DFT results

Ag2NiO2 (R-3m), Ag 3d5/2 core level | r²SCAN+U | core-level binding energy referenced to the Fermi level 367.64 eV
L12 Cu₃Al, Al 2p core electrons, reference: aluminium, in space group 225 | DFT-r2SCAN | core-level binding energy referenced to the Fermi level 72.51 eV | binding energy shift ΔEB -0.19 eV | initial-state contribution to the binding energy shift -0.39 eV | screening contribution to the core-level shift 0.20 eV
AuCd-type MoIr, Ir 4f core electrons, reference: iridium, in space group 225 | DFT-r2SCAN | core-level binding energy referenced to the Fermi level 60.32 eV | binding energy shift ΔEB -0.48 eV | initial-state contribution to the binding energy shift -0.64 eV | screening contribution to the core-level shift 0.16 eV
ScAgAl (P-6m2), Ag 3d core level, reference: silver, in space group 225 | DFT-r2SCAN | core-level binding energy referenced to the Fermi level 368.85 eV | binding energy shift ΔEB 0.55 eV | initial-state contribution to the binding energy shift 0.77 eV | screening contribution to the core-level shift -0.23 eV
orthorhombic LaY₃In₄ (Pmma, orthorhombic), Y 3d core electrons, reference: yttrium, in space group 194 | DFT-r2SCAN | core-level binding energy referenced to the Fermi level 156.14 eV | binding energy shift ΔEB 0.34 eV | initial-state contribution to the binding energy shift 0.51 eV | screening contribution to the core-level shift -0.17 eV
cubic Nb₃Al₂C (P4₁32, cubic), Al 2p core electrons, reference: aluminium, in space group 225 | DFT-r2SCAN | core-level binding energy referenced to the Fermi level 72.15 eV | binding energy shift ΔEB -0.55 eV | initial-state contribution to the binding energy shift -0.88 eV | screening contribution to the core-level shift 0.33 eV
Y3WB7 (Cmcm), Y 3d5/2 core level | DFT-HSE06 | core-level binding energy referenced to the Fermi level 153.85 eV
Hf3Al3C5 (P63/mmc), C 1s core level, reference: graphite, in space group 194 | DFT-r2SCAN | core-level binding energy referenced to the Fermi level 282.16 eV | binding energy shift ΔEB -2.24 eV | initial-state contribution to the binding energy shift -1.27 eV | screening contribution to the core-level shift -0.97 eV